Simulation summary

DFT (r2SCAN) run on PtCu₃Al₄ (Im3̄m) finished: N(E) within ~0.2 eV of E_F = 0.191 states/eV per atom
WC run on BaV₂SnO₆ (P4/mmm) finished: N(E) within ~0.2 eV of E_F = 0.348 states/eV per atom, spin polarisation near the Fermi level = 16.30 %, maximum spin magnetic moment on a single atom = 0.375 μB
DFT (r2SCAN) run on Zr₆Ge₂N (P3̄1m) finished: N(E) within ~0.2 eV of E_F = 0.713 states/eV per atom, Hill shear modulus = 31.05 GPa, Hill-averaged Young's modulus = 84.70 GPa, C11 = 180.6 GPa, C12 = 59.02 GPa, C13 = 66.53 GPa
r²SCAN+SOC run on La4GeAsTe2 (P2/m), +1% biaxial strain in the (010) plane finished: N(E) within ~0.2 eV of E_F = 0.333 states/eV per atom
DFT (PBEsol) run on YNi₂Pb (P6₃/mmc), lattice parameters set to YNi₂Ga values finished: N(E) within ~0.2 eV of E_F = 0.599 states/eV per atom
GAM run on FePtPd₃Mn₃ (Pmm2) (remark: not the ground state) finished: N(E) within ~0.2 eV of E_F = 0.757 states/eV per atom, spin polarisation near the Fermi level = -61.99 %, maximum spin magnetic moment on a single atom = 4.056 μB
DFT (PBEsol) run on infinite-layer CaCuO₂ finished: N(E) within ~0.2 eV of E_F = 0.176 states/eV per atom, average electron speed at the Fermi level = 6.680 10⁵ m/s
DFT (PBEsol) run on NiPt4Ag3 (P3m1) (remark: doubtful) finished: N(E) within ~0.2 eV of E_F = 1.110 states/eV per atom, maximum spin magnetic moment on a single atom = 0.699 μB